Simulation summary

* Sr₂VN₃ [C2/c], tin at the vanadium position (Sn_V), 1-in-4 replacement: DFT (r2SCAN) lattice constant a 5.752 Å, lattice constant b 11.13 Å, lattice constant c 12.39 Å, mean distance from the doped site to its 4 nearest neighbours 2.046 Å, change in volume per atom 2.970 %
* LaYGa2Al2 [P-3m1], neutral La interstitial, 24-atom cell, from the pure elements: DFT (PBEsol) defect formation energy 1.49 eV
* SnZrCl₆ [R3̄], aluminum at the tin position (Al_Sn), 1-in-4 replacement: hybrid DFT (HSE06) theoretical widest gap near the Fermi level 3.149 eV, theoretical gap between filled and empty levels 0.000 eV, net spin moment of the cell 1 μB, largest spin moment on one atom 0.208 μB
* MgAgCl₃ [P2₁/m], (010) surface, film thickness 13.0 Å: BEEF-vdW (remark: doubtful: it includes the strain energy of another functional's geometry) surface energy 0.22 J/m2
* Ca2Pd2Ga [C2/c], (100) surface, 19.1 Å film: DFT (PBEsol) density of states within about 0.2 eV of the Fermi level 0.441 states/eV per atom
* ordered PbS₀.₂Te₀.₂Se₀.₆ [Imm2]: DFT (r2SCAN) (remark: doubtful: the cell and its end members may not have kept one structure) energy of mixing from Pb5SSe4 and Pb5STe4 in the Immm structure 12.66 meV/atom
* Fe₃Pt₄Ni [Pmma], copper at the iron position (Cu_Fe) (site 2 of 3), 1-in-12 replacement: BLYP (remark: doubtful: it includes the strain energy of another functional's geometry) substitution energy 0.18 eV
* V₂NbTa₂C₅ [I4/mmm], (110) surface, film thickness 4.3 Å: hybrid DFT (HSE06) work function 3.34 eV